Simulation summary

We ran BEEF-vdW on a neutral Ga vacancy (site 1 of 6) in InGa6P5As2 (R3m) (42-atom cell) (remark: doubtful: the moment doesn't fit the electron count, so bands are partly filled on this k-mesh) and found that its net μ_spin per cell is 1.398 Bohr magnetons and its maximum local spin moment is 0.197 Bohr magnetons.